{"compound": "clean Mo(110) vs. a-Si3N4 bearing 4.3 NH2/nm² and 4.3 NH/nm²", "system": "initial uptake of MoO2Cl2 after the inhibitor methanesulfonic acid (100 Pa; a full layer wherever it stays), P_prec = 10 Pa", "method": "transition-state theory on optB88-vdW//r2SCAN+rVV10 (no better than guessing on published processes)", "remark": "r2SCAN+rVV10 missed its lab check on sticking probabilities; first steps on ideal surfaces, not a film's selectivity; one patch of a glass that a learned potential made; the limits are for a further step that takes 1 s or no time; the slab has a lower form; this approach missed its lab check on selectivity; uptake on Mo(110) is rough; uptake on Si3N4 may be too high", "lower estimate of log10 of the relative uptake rate, Mo(110) vs. Si3N4, at T = 250 °C": -1.4, "lower estimate of log10 of the relative uptake rate, Mo(110) vs. Si3N4, at T = 400 °C": -3.9, "lower estimate of log10 of the relative uptake rate, Mo(110) vs. Si3N4, at T = 550 °C": -5.6, "upper limit of the common logarithm of the uptake rate on Mo(110) divided by that on Si3N4, 250 °C": 4.5, "upper limit of the common logarithm of the uptake rate on Mo(110) divided by that on Si3N4, 400 °C": 3.6, "upper limit of the common logarithm of the uptake rate on Mo(110) divided by that on Si3N4, 550 °C": 3.0}